Within RPA+ on HSE06's orbitals, diffusion of the F_O-Vac_O complex in magnesia (singly positive) (remark: At the highest saddle the closed shell isn't the lowest electronic state; this method missed its lab check) is found to have a three-dimensional diffusion barrier of 4.37 eV. Pt migration by the interstitial mechanism in In2O3 (bixbyite, charge +2) was studied in hybrid DFT (HSE06) (remark: r2SCAN's barrier changed by +0.32 eV from the smaller supercell to the larger, so it may not be converged in the cell's size; r2SCAN's value in the smaller cell, where this and the later corrections are taken, differs from the larger cell's by 0.32 eV; In earlier runs, with structures that HSE06 relaxed itself, its barrier was 1.31 eV, so r2SCAN's may not suit this or the later methods; this method missed its lab check), where its three-dimensional diffusion barrier equals 1.21 eV. Na hopping between interstitial positions in garnet Y₃Al₅O₁₂ (singly positive) was studied in hybrid DFT (HSE06), where its barrier to migration in the [1 1̄ 1] direction equals 0.45 eV. H hopping between interstitial positions in bulk 2H-tungsten diselenide (singly positive) was studied in RPA+ on r2SCAN's orbitals (remark: this method missed its lab check), where its hopping barrier within the (0 0 1) plane equals 1.02 eV. Within RPA+ on HSE06's orbitals, Si hopping between interstitial positions in β-gallia (net charge +4) (remark: In r2SCAN a form with the displaced host atom further from the guest, or the host further rearranged, lies up to 0.2 eV below the lowest compact form; this method missed its lab check) is found to have a ΔE_m ([0 0 1] direction) of 1.29 eV. Within RPA+ on HSE06's orbitals, Mg migration by the vacancy mechanism in Y2O3 (bixbyite, on Y's site, paired with a vacancy of Y, charge -4) (remark: The guest and the vacancy have formal charges of one sign, so they may repel, and be kept together only by the definition; this method missed its lab check) is found to have a three-dimensional diffusion barrier of 2.42 eV. Fe vacancy hopping in hexagonal La₃FeAlS₇ in P6₃ (ion charge: 2, path: the easiest) was studied in r2SCAN on a learned potential's paths, where its diffusion barrier equals 0.47 eV. Within RPA+ on r2SCAN's orbitals, N migration by the vacancy mechanism in GeO2 (α-quartz, on O's site, paired with a vacancy of O, charge -1) (remark: At the highest saddle the closed shell isn't the lowest electronic state; this method missed its lab check) is found to have a three-dimensional diffusion barrier of 3.50 eV. Diffusion of the S_P-Vac_P complex in gallium(III) phosphide (doubly positive) was studied in hybrid DFT (HSE06) (remark: The guest and the vacancy have formal charges of one sign, so they may repel, and be kept together only by the definition; this method missed its lab check), where its three-dimensional diffusion barrier equals 2.67 eV. Al migration by the vacancy mechanism in Si (diamond-cubic, on Si's site, paired with a vacancy of Si, charge -1) was studied in CCSD(T) embedded in RPA+ (remark: In r2SCAN, at the lowest form, the triplet lies only +0.06 eV from the closed shell before it relaxes, and it has a path only in the smaller cell; HSE06's own value at that k-point differs by 0.32 eV from that with the cell's usual sampling, so the defect's levels disperse or its state differs; The program warned of gap_may_close; The program warned of embedding_orbital_count_uncertain and gap_may_close; this method missed its lab check), where its three-dimensional diffusion barrier equals 1.63 eV. Within hybrid DFT (HSE06), He migration by the interstitial mechanism in AlN in P63mc (wurtzite, charge 0) is found to have a barrier to migration in the [0 0 1] direction of 1.74 eV. Na migration by the interstitial mechanism in InGaZnO4 (ordered crystalline, charge +1) was studied in DFT (r2SCAN) (remark: this method missed its lab check), where its ΔE_m ([0 1 0] direction) equals 0.79 eV. Within HSE06 on a learned potential's paths, O vacancy hopping in calcia (ion charge: -2, path: the easiest) is found to have a diffusion barrier of 1.91 eV. Within hybrid DFT (HSE06), Zn hopping between interstitial positions in fluorite-type calcium fluoride (doubly positive) is found to have a three-dimensional migration energy of 2.00 eV. Within r2SCAN on a learned potential's paths, Al hopping between interstitial positions in orthorhombic CaAuAl in Pnma (path: the easiest) is found to have a diffusion barrier of 0.77 eV. Br hopping between interstitial positions in ordered zinc-blende Si₀.₅Ge₀.₅ (singly negative) was studied in DFT (r2SCAN) (remark: not checked against measurements), where its three-dimensional diffusion barrier equals 1.33 eV. Within hybrid DFT (HSE06), Ru migration by the interstitial mechanism in HfO2 in Pca21 (polar orthorhombic, charge +1, unpaired electrons: 1) is found to have a barrier to migration in the [0 0 1] direction of 2.54 eV. Diffusion of the B_C-Vac_C complex in rock-salt titanium monocarbide was studied in DFT (r2SCAN), where its three-dimensional migration energy equals 2.35 eV and its highest TS energy among impurity hops equals 2.32 eV. Within DFT (r2SCAN), W hopping between interstitial positions in aluminum arsenide (net charge 0) (remark: At the highest saddle the closed shell isn't the lowest electronic state; If the spin changes on the way, to 2 unpaired electrons, the barrier in r2SCAN could be as low as 2.65 eV) is found to have a three-dimensional migration energy of 2.93 eV. Cr hopping between interstitial positions in 3C-silicon carbide (singly positive, unpaired electrons: 5) was studied in RPA+ on HSE06's orbitals (remark: this method missed its lab check), where its three-dimensional diffusion barrier equals 3.02 eV. Mg vacancy hopping in monoclinic calcium magnesium tungstate in P2₁/c (ion charge: 2, path: the easiest) was studied in HSE06 on a learned potential's paths, where its diffusion barrier equals 5.53 eV. Fe hopping between interstitial positions in zinc telluride (net charge 0, unpaired electrons: 2) was studied in DFT (r2SCAN) (remark: The search reached its limit of time before it had tried every likely hop, so a lower path is likelier than usual; By HSE06's final energies the form with 4 unpaired electrons is 0.06 eV lower, but its own barrier failed a test), where its three-dimensional migration energy equals 0.47 eV. Within HSE06 on a learned potential's paths, O vacancy hopping in ilmenite nickel titanium oxide in R3̄ (ion charge: -2, path: the easiest) is found to have a diffusion barrier of 0.89 eV. Ar hopping between interstitial positions in rhombohedral yttrium oxyfluoride (net charge 0) was studied in DFT (r2SCAN), where its barrier to migration along the (0 0 1) plane equals 0.88 eV and its upper limit of the migration energy for three-dimensional diffusion equals 2.54 eV. Within RPA+ on r2SCAN's orbitals, diffusion of the Zn_Ga-Vac_Ga complex in gallium(III) arsenide (net charge -4) (remark: The guest and the vacancy have formal charges of one sign, so they may repel, and be kept together only by the definition; this method missed its lab check) is found to have a three-dimensional diffusion barrier of 2.01 eV. Cu hopping between interstitial positions in hexagonal lanthanum(III) oxide (doubly positive, unpaired electrons: 1) was studied in hybrid DFT (HSE06) (remark: The lowest form's or the saddle's largest moves, in the smaller cell and then in HSE06, add up to over 0.8 Å, so HSE06's value is less sure), where its barrier to migration along the (0 0 1) plane equals 0.46 eV. Within hybrid DFT (HSE06), Cl migration by the interstitial mechanism in ZrO2 in P21/c (monoclinic, charge +1) (remark: The r2SCAN search in 96 sites also met a path whose top is at only about 1.2 eV) is found to have a barrier to migration along the (1 0 0) plane of 1.71 eV. K hopping between interstitial positions in hexagonal boron nitride (singly positive) was studied in DFT (r2SCAN) (remark: this method missed its lab check), where its hopping barrier within the (0 0 1) plane equals 0.16 eV. O migration by the vacancy mechanism in paramontroseite VO2 in Pnma (charge: -2, path: the easiest) was studied in HSE06 on a learned potential's paths, where its diffusion barrier equals 0.45 eV. Zn hopping between interstitial positions in tetragonal Ni₂IrZn₄ in I4/mmm (path: the easiest) was studied in r2SCAN on a learned potential's paths, where its diffusion barrier equals 0.95 eV. N migration by the vacancy mechanism in Ti7SiN8 in Fm-3m (path: the easiest) was studied in r2SCAN on a learned potential's paths, where its diffusion barrier equals 2.38 eV. Si hopping between interstitial positions in B27 titanium monosilicide (path: the easiest) was studied in r2SCAN on a learned potential's paths, where its diffusion barrier equals 0.71 eV.